Calculated properties

1. Cs2AgFeCl6 double perovskite, neutral silver self-interstitial, cell size N_atoms = 40: PBEsol (remark: not the ground state; doubtful: the moment doesn't fit the electron count, so bands are partly filled on this k-mesh) calculated gap between filled and empty levels 0.000 eV
2. triclinic TlSnCl3 (P-1), indium on the tin site, 1 out of 6: HSE06 calculated gap between filled and empty levels 1.165 eV, net spin moment of the cell 1 μB, largest spin moment on one atom 0.322 μB